Computed values

Compound; Symmetry; Case; Method; Result
Na2Cu4S3; C2/m; Na vacancy, Wyckoff 4i, at 0.31 0 0.16 in direct coordinates; r2SCAN with HSE06 band edges; "(0/-1) charge transition level above the VBM 0.03 eV; (0/-1) charge transition level below the CBM 0.74 eV"
YNiIn(0001) surface; P-62m; Ni2In3 termination above Y3Ni; r²SCAN; vacuum work function 4.06 eV